{"compound": "Pt5NiSnSi2", "space_group": "I-4m2", "method": "BEEF-vdW", "average DOS within approximately ±0.2 eV of the Fermi level [states/eV per atom]": 0.339}
{"compound": "V3Nb2Al", "space_group": "P4/mmm", "method": "HSE06", "remark": "without LO-TO splitting", "highest Γ-point phonon frequency [cm-1]": 332}
{"compound": "Pb2RuBiO6", "space_group": "Fm-3m", "system": "lattice fixed to that of Ba2RuBiO6", "method": "HSE06", "magnetic moment per atom [Bohr magnetons per atom]": 0.30}
{"compound": "Mn3Ge", "space_group": "P63/mmc", "system": "+1.6% strain applied along the [1-100] axis", "method": "PBEsol", "mean atomic volume [Å³/atom]": 11.6}